Relaxed structures from a DFT study of V on Au's site at the 1/2⟨110⟩ 60° dislocation in Au (Fm-3m)

They can include metastable forms and reference structures, such as a clean host or a free molecule. Learned potentials proposed many of the starting structures, and made any amorphous part.

The defect in the dipole's cell (Au629V, net moment 2.8 μB), relaxed in PBEsol with the first 423 atoms held:
630
Lattice="43.9403 0 -0.7218 1.2405 28.2963 0.7132 0 0 8.6613" pbc="T T T"
Au 20.598 1.246 -0.286
Au 22.343 3.484 -0.265
Au 42.462 10.467 -0.264
Au 44.093 12.923 -0.321
Au 29.203 5.614 -0.243
Au 34.266 5.583 -0.192
Au 24.117 5.735 -0.234
Au 30.933 7.942 -0.177
Au 25.957 8.037 -0.189
Au 40.888 8.031 -0.162
Au 37.557 10.347 -0.157
Au 39.202 12.779 -0.186
Au 41.219 1.049 -0.068
Au 39.33 5.637 -0.109
Au 35.922 7.942 -0.146
Au 32.637 10.303 -0.128
Au 27.719 10.375 -0.126
Au 42.842 3.41 -0.025
Au 24.541 12.894 -0.036
Au 21.354 15.452 0.074
Au 19.93 20.302 0.224
Au 3.418 10.666 0.269
Au 1.867 8.208 0.388
Au 1.799 15.387 0.369
Au 20.11 27.293 0.397
Au 0.494 5.775 0.713
Au 44.384 24.811 0.692
Au 2.457 1.239 0.805
Au 4.097 3.591 0.917
Au 7.662 1.351 1.085
Au 18.012 1.334 1.193
Au 12.848 1.4 1.218
Au 19.751 3.582 1.217
Au 31.735 5.588 1.218
Au 26.666 5.664 1.198
Au 21.545 5.822 1.233
Au 5.761 5.899 1.224
Au 43.357 8.107 1.224
Au 40.011 10.398 1.245
Au 41.647 12.837 1.196
Au 43.294 15.285 1.17
Au 9.334 3.659 1.262
Au 14.542 3.7 1.284
Au 36.798 5.597 1.295
Au 16.305 5.97 1.303
Au 33.429 7.931 1.283
Au 28.44 7.978 1.257
Au 38.409 7.977 1.301
Au 23.492 8.119 1.263
Au 18.646 8.322 1.307
Au 30.175 10.324 1.317
Au 35.1 10.313 1.308
Au 25.274 10.454 1.323
Au 43.805 1.14 1.448
Au 40.27 3.332 1.357
Au 41.872 5.698 1.374
Au 11.007 5.981 1.366
Au 9.122 8.33 1.445
Au 13.89 8.419 1.369
Au 20.42 10.669 1.357
Au 15.572 10.831 1.417
Au 22.11 13.006 1.426
Au 10.721 10.801 1.496
Au 12.356 13.234 1.533
Au 17.24 13.196 1.471
Au 18.917 15.545 1.533
Au 4.005 22.616 1.545
Au 2.067 27.171 1.468
Au 5.866 10.718 1.619
Au 7.485 13.149 1.627
Au 9.132 15.587 1.625
Au 14.023 15.634 1.564
Au 20.619 17.889 1.6
Au 10.79 18.008 1.618
Au 15.715 18.008 1.606
Au 7.477 20.34 1.625
Au 12.456 20.394 1.639
Au 9.081 22.722 1.625
Au 5.604 24.982 1.56
Au 7.237 27.334 1.633
Au 4.296 8.295 1.67
Au 4.246 15.476 1.737
Au 5.88 17.917 1.686
Au 2.531 20.204 1.712
Au 17.445 20.357 1.665
Au 14.144 22.739 1.703
Au 19.211 22.674 1.725
Au 10.732 25.063 1.705
Au 0.971 10.565 1.813
Au 2.598 13.026 1.765
Au 0.98 17.745 1.847
Au 20.953 24.951 1.775
Au 15.841 25.058 1.786
Au 12.407 27.382 1.825
Au 17.54 27.356 1.858
Au 43.414 27.073 2.108
Au 1.488 3.501 2.22
Au 3.093 5.848 2.314
Au 5.052 1.319 2.366
Au 20.598 1.246 2.601
Au 10.262 1.38 2.627
Au 22.343 3.484 2.622
Au 6.723 3.623 2.591
Au 29.203 5.614 2.644
Au 42.462 10.467 2.623
Au 44.093 12.923 2.566
Au 44.024 20.101 2.555
Au 15.429 1.388 2.66
Au 11.938 3.695 2.737
Au 17.148 3.66 2.698
Au 34.266 5.583 2.695
Au 24.117 5.735 2.653
Au 18.942 5.908 2.709
Au 30.933 7.942 2.711
Au 35.922 7.942 2.741
Au 25.957 8.037 2.698
Au 40.888 8.031 2.725
Au 21.054 8.219 2.725
Au 37.557 10.347 2.73
Au 39.202 12.779 2.701
Au 41.219 1.049 2.819
Au 39.33 5.637 2.779
Au 8.383 5.939 2.796
Au 13.651 5.997 2.784
Au 11.514 8.386 2.846
Au 16.263 8.397 2.781
Au 32.637 10.303 2.759
Au 27.719 10.375 2.761
Au 22.843 10.556 2.78
Au 17.998 10.77 2.828
Au 42.842 3.41 2.863
Au 13.146 10.839 2.897
Au 24.541 12.894 2.851
Au 19.678 13.114 2.891
Au 14.798 13.238 2.943
Au 1.439 22.538 2.922
Au 3.031 24.902 2.941
Au 6.713 8.3 2.967
Au 8.297 10.752 2.992
Au 9.92 13.196 3.019
Au 21.354 15.452 2.961
Au 11.576 15.624 3.033
Au 16.472 15.608 2.99
Au 18.173 17.963 3.049
Au 6.548 22.679 3.028
Au 4.653 27.264 2.984
Au 5.044 13.1 3.134
Au 6.69 15.538 3.118
Au 8.333 17.971 3.086
Au 13.252 18.023 3.052
Au 4.998 20.283 3.091
Au 19.93 20.302 3.111
Au 9.963 20.378 3.069
Au 14.952 20.387 3.098
Au 11.613 22.74 3.112
Au 8.168 25.039 3.072
Au 3.418 10.666 3.156
Au 3.428 17.845 3.199
Au 16.676 22.719 3.165
Au 18.393 25.019 3.232
Au 13.289 25.069 3.204
Au 9.827 27.364 3.191
Au 1.867 8.208 3.275
Au 1.799 15.387 3.256
Au 20.11 27.293 3.284
Au 14.975 27.384 3.3
Au 0.494 5.775 3.6
Au 44.384 24.811 3.579
Au 2.457 1.239 3.692
Au 4.097 3.591 3.804
Au 7.662 1.351 3.972
Au 18.012 1.334 4.08
Au 12.848 1.4 4.105
Au 19.751 3.582 4.104
Au 9.334 3.659 4.149
Au 31.735 5.588 4.105
Au 26.666 5.664 4.085
Au 21.545 5.822 4.12
Au 5.761 5.899 4.111
Au 28.44 7.978 4.144
Au 43.357 8.107 4.111
Au 40.011 10.398 4.132
Au 41.647 12.837 4.083
Au 43.294 15.285 4.057
Au 40.27 3.332 4.244
Au 14.542 3.7 4.171
Au 36.798 5.597 4.182
Au 16.305 5.97 4.191
Au 33.429 7.931 4.17
Au 38.409 7.977 4.188
Au 23.492 8.119 4.15
Au 18.646 8.322 4.194
Au 30.175 10.324 4.204
Au 35.1 10.313 4.195
Au 25.274 10.454 4.21
Au 20.42 10.669 4.245
Au 43.805 1.14 4.335
Au 41.872 5.698 4.261
Au 11.007 5.981 4.253
Au 9.122 8.33 4.332
Au 13.89 8.419 4.257
Au 15.572 10.831 4.304
Au 22.11 13.006 4.313
Au 10.721 10.801 4.383
Au 12.356 13.234 4.42
Au 17.24 13.196 4.358
Au 18.917 15.545 4.42
Au 4.005 22.616 4.433
Au 5.604 24.982 4.447
Au 2.067 27.171 4.355
Au 5.866 10.718 4.506
Au 7.485 13.149 4.514
Au 9.132 15.587 4.512
Au 14.023 15.634 4.451
Au 20.619 17.889 4.487
Au 10.79 18.008 4.505
Au 15.715 18.008 4.493
Au 7.477 20.34 4.512
Au 12.456 20.394 4.526
Au 9.081 22.722 4.512
Au 7.237 27.334 4.52
Au 4.296 8.295 4.557
Au 4.246 15.476 4.624
Au 5.88 17.917 4.573
Au 2.531 20.204 4.599
Au 17.445 20.357 4.552
Au 14.144 22.739 4.59
Au 19.211 22.674 4.612
Au 10.732 25.063 4.592
Au 0.971 10.565 4.7
Au 2.598 13.026 4.652
Au 0.98 17.745 4.734
Au 20.953 24.951 4.662
Au 15.841 25.058 4.673
Au 12.407 27.382 4.712
Au 17.54 27.356 4.746
Au 43.414 27.073 4.996
Au 1.488 3.501 5.107
Au 3.093 5.848 5.201
Au 5.052 1.319 5.253
Au 44.024 20.101 5.442
Au 20.598 1.246 5.488
Au 10.262 1.38 5.514
Au 15.429 1.388 5.547
Au 22.343 3.484 5.51
Au 6.723 3.623 5.478
Au 29.203 5.614 5.531
Au 24.117 5.735 5.54
Au 42.462 10.467 5.51
Au 44.093 12.923 5.453
Au 11.938 3.695 5.624
Au 17.148 3.66 5.586
Au 34.266 5.583 5.582
Au 18.942 5.908 5.596
Au 30.933 7.942 5.598
Au 35.922 7.942 5.628
Au 25.957 8.037 5.586
Au 40.888 8.031 5.612
Au 21.054 8.219 5.612
Au 32.637 10.303 5.647
Au 37.557 10.347 5.617
Au 27.719 10.375 5.648
Au 39.202 12.779 5.588
Au 41.219 1.049 5.706
Au 39.33 5.637 5.666
Au 8.383 5.94 5.683
Au 13.651 5.997 5.671
Au 11.514 8.386 5.733
Au 16.263 8.397 5.668
Au 22.843 10.556 5.667
Au 17.998 10.77 5.715
Au 24.541 12.894 5.738
Au 42.842 3.41 5.75
Au 13.145 10.839 5.784
Au 19.678 13.114 5.778
Au 14.798 13.238 5.83
Au 21.354 15.452 5.848
Au 1.439 22.538 5.809
Au 3.031 24.902 5.828
Au 6.713 8.3 5.855
Au 8.297 10.752 5.879
Au 9.92 13.196 5.906
Au 11.576 15.624 5.92
Au 16.472 15.608 5.877
Au 13.252 18.023 5.939
Au 18.173 17.963 5.936
Au 6.548 22.679 5.916
Au 4.653 27.264 5.871
Au 3.418 10.666 6.043
Au 5.044 13.1 6.021
Au 6.69 15.538 6.005
Au 8.333 17.971 5.973
Au 4.998 20.283 5.978
Au 19.93 20.302 5.998
Au 9.963 20.378 5.956
Au 14.952 20.387 5.985
Au 11.613 22.74 5.999
Au 8.168 25.039 5.959
Au 1.799 15.387 6.143
Au 3.428 17.845 6.086
Au 16.676 22.719 6.052
Au 18.393 25.019 6.119
Au 13.289 25.069 6.091
Au 9.827 27.364 6.078
Au 1.867 8.208 6.162
Au 20.11 27.293 6.171
Au 14.975 27.384 6.187
Au 0.494 5.775 6.487
Au 44.384 24.811 6.466
Au 2.457 1.239 6.579
Au 4.097 3.591 6.692
Au 7.662 1.351 6.859
Au 43.294 15.285 6.944
Au 18.012 1.334 6.968
Au 12.848 1.4 6.992
Au 19.751 3.582 6.991
Au 9.334 3.659 7.037
Au 31.735 5.588 6.992
Au 26.666 5.664 6.973
Au 21.545 5.822 7.007
Au 5.761 5.899 6.998
Au 28.44 7.978 7.031
Au 23.492 8.119 7.038
Au 43.357 8.107 6.999
Au 40.011 10.398 7.019
Au 41.647 12.837 6.971
Au 40.27 3.332 7.131
Au 14.542 3.7 7.058
Au 36.798 5.597 7.069
Au 41.872 5.698 7.149
Au 11.007 5.981 7.14
Au 16.305 5.97 7.078
Au 33.429 7.931 7.057
Au 38.409 7.977 7.075
Au 18.646 8.322 7.081
Au 13.89 8.419 7.144
Au 30.175 10.324 7.091
Au 35.1 10.313 7.083
Au 25.274 10.454 7.098
Au 20.42 10.669 7.131
Au 43.805 1.14 7.223
Au 9.122 8.33 7.219
Au 15.572 10.831 7.191
Au 22.11 13.006 7.2
Au 17.24 13.196 7.245
Au 2.067 27.171 7.242
Au 10.721 10.801 7.27
Au 12.356 13.234 7.307
Au 18.917 15.545 7.307
Au 14.023 15.634 7.338
Au 4.005 22.616 7.32
Au 5.604 24.982 7.334
Au 4.296 8.295 7.444
Au 5.866 10.718 7.393
Au 7.485 13.149 7.402
Au 9.132 15.587 7.399
Au 20.619 17.889 7.374
Au 10.79 18.008 7.392
Au 15.715 18.008 7.38
Au 7.477 20.34 7.399
Au 12.456 20.394 7.413
Au 17.445 20.357 7.439
Au 9.081 22.722 7.399
Au 7.237 27.334 7.407
Au 2.598 13.026 7.539
Au 4.246 15.476 7.511
Au 5.88 17.917 7.461
Au 2.531 20.204 7.486
Au 14.144 22.739 7.477
Au 19.211 22.674 7.499
Au 20.953 24.951 7.549
Au 10.732 25.063 7.479
Au 0.971 10.565 7.586
Au 0.98 17.745 7.621
Au 15.841 25.058 7.56
Au 12.407 27.382 7.599
Au 17.54 27.356 7.633
Au 43.414 27.073 7.883
Au 1.488 3.502 7.994
Au 5.052 1.319 8.14
Au 3.093 5.848 8.088
Au 44.024 20.101 8.33
Au 10.262 1.38 8.401
Au 15.429 1.388 8.434
Au 6.723 3.623 8.365
Au 11.938 3.695 8.511
Au 17.148 3.66 8.472
Au 18.942 5.908 8.483
Au 21.054 8.219 8.499
Au 8.383 5.939 8.569
Au 13.651 5.997 8.558
Au 11.514 8.386 8.62
Au 16.263 8.397 8.555
Au 22.843 10.556 8.554
Au 17.998 10.77 8.602
Au 6.713 8.3 8.741
Au 13.146 10.839 8.671
Au 19.678 13.114 8.665
Au 14.798 13.238 8.717
Au 1.439 22.538 8.695
Au 3.031 24.902 8.715
Au 8.297 10.752 8.766
Au 9.92 13.196 8.793
Au 11.576 15.624 8.807
Au 16.472 15.608 8.764
Au 13.252 18.023 8.826
Au 18.173 17.963 8.823
Au 9.963 20.378 8.843
Au 6.548 22.679 8.802
Au 8.168 25.039 8.846
Au 4.653 27.264 8.757
Au 5.044 13.1 8.908
Au 6.69 15.538 8.892
Au 8.333 17.971 8.86
Au 4.998 20.283 8.865
Au 14.952 20.387 8.872
Au 11.613 22.74 8.886
Au 16.676 22.719 8.939
Au 3.428 17.845 8.973
Au 18.393 25.019 9.006
Au 13.289 25.069 8.977
Au 9.827 27.364 8.965
Au 14.975 27.384 9.074
Au 30.897 0.946 -0.378
Au 25.763 1.043 -0.359
Au 36.048 0.957 -0.277
Au 27.482 3.315 -0.309
Au 32.586 3.256 -0.283
Au 37.708 3.281 -0.155
Au 40.848 15.216 -0.2
Au 42.471 17.648 -0.218
Au 29.422 12.728 -0.065
Au 34.316 12.701 -0.105
Au 35.973 15.123 -0.088
Au 37.594 17.569 -0.058
Au 31.096 15.097 -0.015
Au 26.218 15.232 0.034
Au 32.743 17.505 0.032
Au 39.176 20.025 -0.026
Au 27.902 17.574 0.097
Au 23.052 17.791 0.144
Au 29.633 19.939 0.143
Au 34.362 19.951 0.088
V 32.234 22.32 0.148
Au 37.465 22.378 0.125
Au 24.839 20.128 0.2
Au 26.955 22.429 0.216
Au 33.893 24.599 0.189
Au 28.719 24.674 0.226
Au 21.761 22.607 0.272
Au 39.14 24.692 0.317
Au 23.532 24.859 0.303
Au 30.445 26.939 0.263
Au 35.604 26.935 0.29
Au 25.276 27.093 0.325
Au 40.815 26.996 0.543
Au 42.773 22.468 0.581
Au 33.468 0.941 1.093
Au 28.334 0.976 1.065
Au 23.184 1.14 1.118
Au 30.034 3.274 1.136
Au 35.143 3.259 1.212
Au 24.92 3.388 1.15
Au 38.635 0.982 1.28
Au 36.76 12.733 1.305
Au 38.408 15.17 1.305
Au 40.024 17.602 1.318
Au 41.593 20.023 1.276
Au 31.87 12.696 1.362
Au 26.977 12.795 1.392
Au 33.536 15.098 1.395
Au 35.17 17.523 1.432
Au 28.654 15.141 1.454
Au 23.785 15.341 1.499
Au 30.325 17.506 1.513
Au 36.763 19.989 1.487
Au 25.476 17.676 1.567
Au 27.248 20.019 1.617
Au 32.004 19.955 1.556
Au 34.807 22.34 1.564
Au 29.64 22.361 1.602
Au 31.351 24.612 1.617
Au 22.398 20.226 1.661
Au 40.105 22.419 1.68
Au 24.335 22.521 1.692
Au 36.526 24.655 1.651
Au 26.126 24.755 1.709
Au 33.025 26.928 1.703
Au 27.864 27.001 1.733
Au 38.206 26.966 1.825
Au 22.689 27.199 1.808
Au 41.77 24.725 1.986
Au 30.897 0.947 2.507
Au 25.764 1.044 2.528
Au 36.047 0.957 2.61
Au 27.481 3.32 2.576
Au 32.587 3.256 2.603
Au 37.707 3.279 2.732
Au 40.848 15.216 2.688
Au 42.471 17.648 2.67
Au 29.421 12.727 2.822
Au 34.317 12.699 2.78
Au 35.973 15.124 2.799
Au 37.593 17.569 2.829
Au 31.096 15.094 2.872
Au 26.218 15.231 2.921
Au 32.745 17.49 2.921
Au 39.174 20.024 2.86
Au 27.898 17.57 2.984
Au 23.052 17.791 3.031
Au 29.628 19.934 3.034
Au 34.379 19.924 2.98
Au 32.23 22.342 3.003
Au 37.477 22.379 3.009
Au 24.839 20.127 3.087
Au 26.946 22.434 3.099
Au 33.943 24.64 3.085
Au 28.735 24.672 3.107
Au 21.759 22.607 3.158
Au 39.146 24.694 3.203
Au 23.533 24.858 3.189
Au 30.445 26.944 3.15
Au 35.614 26.943 3.177
Au 25.277 27.093 3.212
Au 40.818 26.997 3.43
Au 42.775 22.468 3.468
Au 33.468 0.943 3.981
Au 28.33 0.985 3.952
Au 23.184 1.141 4.005
Au 30.035 3.272 4.024
Au 24.92 3.389 4.037
Au 35.144 3.26 4.1
Au 38.637 0.983 4.167
Au 31.87 12.694 4.249
Au 36.76 12.731 4.192
Au 38.408 15.169 4.192
Au 40.023 17.603 4.205
Au 41.593 20.024 4.162
Au 26.978 12.796 4.279
Au 28.655 15.142 4.342
Au 33.538 15.083 4.284
Au 35.17 17.516 4.323
Au 23.786 15.341 4.386
Au 30.325 17.503 4.398
Au 32.002 19.925 4.449
Au 36.77 19.99 4.379
Au 25.476 17.677 4.455
Au 27.247 20.024 4.504
Au 22.397 20.226 4.548
Au 34.859 22.339 4.455
Au 29.567 22.361 4.503
Au 31.33 24.629 4.525
Au 36.542 24.659 4.542
Au 40.107 22.419 4.567
Au 24.331 22.523 4.579
Au 26.128 24.757 4.596
Au 33.021 26.933 4.591
Au 27.865 27.002 4.619
Au 38.21 26.968 4.713
Au 22.689 27.199 4.695
Au 41.771 24.725 4.874
Au 30.898 0.944 5.397
Au 25.763 1.045 5.416
Au 36.047 0.957 5.498
Au 27.481 3.318 5.467
Au 32.587 3.256 5.491
Au 37.707 3.28 5.619
Au 40.847 15.216 5.575
Au 42.471 17.648 5.556
Au 29.421 12.727 5.709
Au 34.317 12.696 5.672
Au 35.973 15.123 5.686
Au 37.594 17.569 5.716
Au 39.176 20.025 5.749
Au 31.096 15.093 5.76
Au 26.218 15.23 5.809
Au 32.746 17.492 5.805
Au 27.898 17.571 5.872
Au 23.052 17.79 5.918
Au 29.629 19.934 5.917
Au 34.379 19.929 5.858
Au 32.213 22.346 5.95
Au 37.473 22.379 5.904
Au 33.941 24.641 5.95
Au 24.839 20.128 5.973
Au 26.944 22.434 5.992
Au 21.76 22.607 6.046
Au 28.737 24.673 6.002
Au 30.446 26.943 6.037
Au 39.142 24.693 6.092
Au 23.532 24.859 6.077
Au 35.613 26.944 6.066
Au 25.276 27.094 6.099
Au 40.817 26.996 6.318
Au 42.773 22.468 6.355
Au 28.334 0.975 6.839
Au 33.467 0.941 6.869
Au 23.184 1.141 6.892
Au 30.034 3.273 6.91
Au 24.92 3.388 6.925
Au 35.143 3.258 6.987
Au 38.635 0.982 7.054
Au 31.87 12.695 7.137
Au 36.761 12.733 7.079
Au 38.407 15.17 7.08
Au 40.024 17.602 7.092
Au 41.594 20.024 7.051
Au 26.977 12.795 7.166
Au 28.654 15.141 7.229
Au 33.535 15.096 7.17
Au 35.17 17.521 7.213
Au 23.785 15.34 7.273
Au 30.325 17.506 7.283
Au 25.476 17.676 7.342
Au 32.003 19.953 7.344
Au 36.764 19.99 7.269
Au 34.798 22.346 7.348
Au 27.247 20.02 7.392
Au 22.398 20.226 7.434
Au 29.632 22.366 7.4
Au 31.354 24.608 7.438
Au 36.524 24.656 7.432
Au 40.103 22.418 7.454
Au 24.335 22.521 7.467
Au 26.126 24.755 7.482
Au 33.025 26.925 7.481
Au 27.864 27.001 7.504
Au 38.205 26.965 7.601
Au 22.689 27.199 7.582
Au 41.768 24.724 7.761
